Computed values

compound & system & functional & remark & rms deviation of per-atom initial-state Ga 1s shifts from their mean [eV] & initial-state min(E$_B$) − ⟨E$_B$⟩ for Ga 1s [eV] & initial-state E$_B$,max − ⟨E$_B$⟩ for the Ga 1s level of these atoms [eV] \\
\hline
amorphous In-Ga-Zn-O (In:Ga:Zn = 4:2:3) & 16 Ga atoms, defect-free, quenched sample 2 & r²SCAN & not checked against measurements; a learned potential made the glass & 0.25 & -0.53 & 0.35 \\
amorphous In-Ga-Zn-O (In:Ga:Zn = 4:1:1) & 12 Ga atoms, defect-free, quenched sample 4 & r²SCAN & not checked against measurements; a learned potential made the glass & 0.14 & -0.30 & 0.22 \\
amorphous phase of InGaZnO$_4$ (270 K/ps quench) & 24 Ga atoms, defect-free, quenched sample 2 & r²SCAN & not checked against measurements; a learned potential made the glass & 0.27 & -0.50 & 0.55 \\
amorphous In-Ga-Zn-O (In:Ga:Zn = 5:1:6) & 6 Ga atoms, defect-free, quenched sample 4 & r²SCAN & not checked against measurements; a learned potential made the glass & 0.16 & -0.20 & 0.20 \\